Ruddlesden-Popper Sr2IrO4
functional: r²SCAN
mean net atomic charge of Sr from Bader analysis: 1.60 e
mean net atomic charge of Ir from Bader analysis: 1.72 e
mean net atomic charge of O from Bader analysis: -1.23 e

Ti8FeSi2 (Immm)
functional: r²SCAN
mean net atomic charge of Ti from Bader analysis: 0.83 e
mean net atomic charge of Fe from Bader analysis: -2.36 e
mean net atomic charge of Si from Bader analysis: -2.15 e

ordered Ga0.5Al0.5Bi (R3m, No. 160)
functional: r²SCAN+rVV10
mean net atomic charge of Ga from Bader analysis: 0.30 e
mean net atomic charge of Al from Bader analysis: 1.55 e
mean net atomic charge of Bi from Bader analysis: -0.92 e

Ca2SnSbO6 (P21/m)
functional: r²SCAN
mean net atomic charge of Ca from Bader analysis: 1.61 e
mean net atomic charge of Sn from Bader analysis: 2.48 e
mean net atomic charge of Sb from Bader analysis: 2.52 e
mean net atomic charge of O from Bader analysis: -1.37 e